First-principles data

the aqueous cleavage of the Ge-Si bond of GeH(SiH3)2-SiH3 (a cluster model of SiGe) by water (helped by NH3), 3 further explicit waters, etchant at 1 mol/L, direct path with no adduct by ωB97M-V/SMD//B3LYP-D4 (remark: this method missed its lab check) → electronic energy of the reactant complex relative to the separated reactants -26.7 kJ/mol, electronic energy of the first transition state relative to the separated reactants (Ge-O forms, Ge-Si breaks and H transfer) 115.9 kJ/mol, electronic energy of the intermediate relative to the separated reactants (with the bond broken and a new group on the center) 96.0 kJ/mol, electronic energy of the second transition state relative to the separated reactants (H transfer) 118.4 kJ/mol, electronic energy of the product complex relative to the separated reactants -4.5 kJ/mol
the aqueous cleavage of the Ga-P bond of Ga(OH)2(H2O)-PH2 (a cluster model of GaP) by H3PO4, 1 further explicit water, etchant at 1 mol/L, a path on which the metal first binds the new group by ωB97M-V/SMD//B3LYP-D4 (remark: this method missed its lab check; includes the metal's uptake of water; the metal may hold too few waters) → electronic energy of the reactant complex relative to the separated reactants -89.0 kJ/mol, electronic energy of the first transition state relative to the separated reactants (Ga-O forms) -60.3 kJ/mol, electronic energy of the first intermediate relative to the separated reactants (with the bond whole and a new group other than water on the metal) -111.8 kJ/mol, electronic energy of the second transition state relative to the separated reactants (2 H transfers) -30.7 kJ/mol, electronic energy of the second intermediate relative to the separated reactants (with the bond whole and a new group other than water on the metal) -85.6 kJ/mol, electronic energy of the third transition state relative to the separated reactants (Ga-P breaks) -84.7 kJ/mol